## germanium dangling bond back-bonded to three germanium atoms near the interface of GeO2 with Ge(001) (model #2), 2.3 Å into the Ge from interface 1
r²SCAN results
remark: one site in one model; one charge is only metastable; the same calculation in HSE06 failed its lab check on Si and SiC
defect level (+1/0) above E_V of germanium: -0.43 eV
defect level (0/-1) above E_V of germanium: -0.21 eV